A surface Si atom (bonded to 4 Ni and Si, and to Cl and Mo of the adsorbate; level with the adsorbate-free surface's top heavy atom) beside intact adsorbed MoCl5 on bare Pnma-NiSi(010) (shortest cell edge along b) (coverage 0.89 per nm²) was studied in r2SCAN+rVV10 (remark: the thin slab distorts; the surface is metastable, as it has a lower form; partly dissociated, with a bond stretched by over 18%; at best metastable, as a reacted form is lower), where its minimum Si–Ni bond length equals 2.29 Å, its distance from Si to its farthest bonded Ni neighbor equals 2.41 Å, its r(Si-Si) equals 2.43 Å, its Si–Cl(ads) bond length equals 2.21 Å and its Si–Mo(ads) bond length equals 2.90 Å.